Task: estimate the PBEsol on r2SCAN geometries result for interstitial H (3.2 Å into the electrode from the electrode's outer plane; nearest its centre are H at 0.0 Å, Ti at 1.8 Å and Ti at 1.8 Å) in a stack of amorphous HfO2 between TiN(001) electrodes with 5.2 more O per nm² (remark: atoms' shifts narrowly missed their lab check; one small model of the interface; the stack has a lower, rebuilt form).
Answer: initial-state Ti 2p binding-energy shift caused by the defect (mean over 3 atoms 1.8 Å from the defect's centre, the lower in value of 2 sorts there) -0.02 eV, initial-state Ti 2p binding-energy shift caused by the defect (one atom 1.8 Å from the defect's centre, the higher in value of 2 sorts there) 0.03 eV, initial-state N 1s binding-energy shift caused by the defect (one atom 1.9 Å from the defect's centre) -0.01 eV, initial-state N 1s binding-energy shift caused by the defect (mean over 3 atoms 2.0 Å from the defect's centre) 0.00 eV, initial-state N 1s binding-energy shift caused by the defect (one atom 3.4 Å from the defect's centre) -0.01 eV and initial-state N 1s binding-energy shift caused by the defect (mean over 5 atoms 3.5 Å from the defect's centre) -0.01 eV

Q: What does PBEsol on r2SCAN geometries give for La on Hf's site (2.8 Å into the monoclinic HfO2(001) from the electrode's outer plane; nearest its centre are La at 0.0 Å, O at 2.3 Å and O at 2.3 Å) in a stack of monoclinic-phase HfO₂(001) capacitor with Ti₃AlC(001) electrodes (remark: atoms' shifts narrowly missed their lab check; one small model of the interface; the stack's own moments are left out)?
A: The initial-state Ti 2p binding-energy shift caused by the defect (one atom 3.3 Å from the defect's centre) is -0.14 eV, the initial-state Hf 4f binding-energy shift caused by the defect (one atom 3.5 Å from the defect's centre, the lower in value of 2 sorts there) is -0.20 eV, the initial-state Hf 4f binding-energy shift caused by the defect (one atom 3.5 Å from the defect's centre, the higher in value of 2 sorts there) is -0.03 eV, the initial-state O 1s binding-energy shift caused by the defect (one atom 3.5 Å from the defect's centre) is 0.07 eV, the initial-state Hf 4f binding-energy shift caused by the defect (mean over 2 atoms 3.7 Å from the defect's centre, the lower in value of 2 sorts there) is -0.13 eV and the initial-state Hf 4f binding-energy shift caused by the defect (one atom 3.7 Å from the defect's centre, the higher in value of 2 sorts there) is 0.01 eV.